Calculations on ScTiIr2 [Cmmm] with WC yield an electronic DOS in a window of about ±0.2 eV centered on the Fermi energy of 0.607 states/eV per atom and an average band velocity magnitude at EF of 4.505 10⁵ m/s.

Calculations on AlGaCuIr [#67] with HSE12s+SOC yield an electronic DOS in a window of about ±0.2 eV centered on the Fermi energy of 0.063 states/eV per atom.

Calculations on Ni4Co [#71] with HSE06 yield an electronic DOS in a window of about ±0.2 eV centered on the Fermi energy of 0.313 states/eV per atom, a spin polarisation near the Fermi level of -23.98 % and a max. atomic spin moment ms of 2.234 μB.

With r2SCAN, we obtain for TiZr2NbN4 [#25] an electronic DOS in a window of about ±0.2 eV centered on the Fermi energy of 0.405 states/eV per atom.

With LDA, we obtain for TaSi [I41md] an electronic DOS in a window of about ±0.2 eV centered on the Fermi energy of 0.813 states/eV per atom and an average band velocity magnitude at EF of 2.473 10⁵ m/s.

Calculations on Nb2Ta2CN [#156] ((0001) plane strained biaxially by +2%) with r2SCAN yield an electronic DOS in a window of about ±0.2 eV centered on the Fermi energy of 0.385 states/eV per atom, a strain energy of 15.44 meV/atom and an average in-plane normal stress (+ tensile, − compressive) of 8.743 GPa.

Calculations on Ag3Ti [#194] ((0001) plane strained biaxially by +2%) with PBEsol yield an electronic DOS in a window of about ±0.2 eV centered on the Fermi energy of 1.043 states/eV per atom, a spin polarisation near the Fermi level of 21.86 %, a max. atomic spin moment ms of 0.683 μB, a strain energy of 8.001 meV/atom and an average in-plane normal stress (+ tensile, − compressive) of 3.724 GPa.

With HSE06, we obtain for Ru5Ge [#164] (in the Fe5Ge lattice) an electronic DOS in a window of about ±0.2 eV centered on the Fermi energy of 0.747 states/eV per atom.